Calculated properties

Formula & Space group & Functional & Volume [Å³ per atom] \\
\hline
VPbO$_{2}$ & R-3m & SevenNet-l3i5 (machine-learned potential) & 16 \\